## rhombohedral CaNi₄O₈ (No. 166), uniaxially strained by -1.5% along [0001]
HISS results
volume: 11.6 Å³/atom

## monoclinic dialuminum tritelluride (Al₂Te₃) (No. 9)
DFT-r2SCAN results
volume: 32.5 Å³/atom